First-principles data

| Crystal | Space group | Method | Result |
|---|---|---|---|
| ScRh₂Sb | Fm3̄m | DFT-r2SCAN | N(EF) 0.92 per eV per atom |
| Y3Pt12Sn | P4/mmm | DFT-r2SCAN | volume-normalised absorption cross-section of a small spherical particle in water over 400–700 nm 9.4 μm²/μm³; volume-normalised absorption cross-section of a small spherical particle in water over 700–1350 nm 4.6 μm²/μm³ |
| Y₂Cu₇Al₁₂ | P3̄ | DFT-r2SCAN | E_f -0.32 eV/atom |
| beta-sodium vanadyl phosphate | - | DFT-HSE06 | calculated bandgap energy 3.34 eV |
| Li2NpO4 | Pnma | DFT-HSE06 | calculated bandgap energy 3.69 eV |
| Ru₂CrSb | Fm3̄m | DFT-r2SCAN | real relative permittivity (n² − k²) at 633 nm 19; imaginary part of the dielectric function at 633 nm 27 |
| Hf₃FeZn₂ | Cmmm | DFT-r2SCAN | EFG Vzz (Fe) -0.57 ×10²¹ V/m²; quadrupole asymmetry parameter for iron 0.25 |
| BaNp₂S₄ | Cmcm | r²SCAN+rVV10 | absolute local spin moment on Np including SOC 3.41 μB; total spin magnetic moment with spin-orbit coupling 7.72 μB per formula unit |
| CuAlSeS | Cc | DFT-HSE06 | calculated bandgap energy 2.69 eV |
| Na₃Li₂I₃Br₂ | I4/mmm | r²SCAN+rVV10 | mean atoms-in-molecules (AIM) basin volume for Na 10.2 Å3; mean atoms-in-molecules (AIM) basin volume for Li 3.9 Å3; mean atoms-in-molecules (AIM) basin volume for I 57.0 Å3; mean atoms-in-molecules (AIM) basin volume for Br 43.4 Å3 |
| CaSc2SiN4 | Cmcm | DFT-r2SCAN | distance to the convex hull 96 meV per atom; E_coh 5.96 eV/atom; density 3.76 g/cm^3 |
| Ta4WMo5 | P4/mmm | DFT-r2SCAN | resistivity–mean free path product along the worst axis 10.1 ×10⁻¹⁶ Ω m² |